Compound & System & Theory & Wiberg bond order from Ni to ammonia & Lowest Wiberg bond order from Ni to water & Highest Wiberg bond order from Ni to water \\
\hline
aqueous species Ni(NH$_3$)(H$_2$O)$_5$³⁺ & S = 1/2 state in an octahedral environment & ωB97M-V/SMD//B3LYP-D4 with no outer waters & 0.59 & 0.25 & 0.30 \\